Computed values

Na2Hg2TeSe in C2/m by optB88-vdW (remark: doubtful: it includes the strain energy of another functional's geometry) -> formation energy from the elements -0.5 eV atom⁻¹
Sr2Mn2OTe2F2 in I4/mmm, -1% uniaxial strain along [110] by GGA-PBEsol -> atomic volume 19 Å3/atom
Na₂LiNb₃O₆ in Cm by r²SCAN -> formation energy from the elements -2.5 eV atom⁻¹
CuPdAs in F4̄3m by PET-OMat-S (machine-learned potential) -> formation energy from the elements -0.1 eV atom⁻¹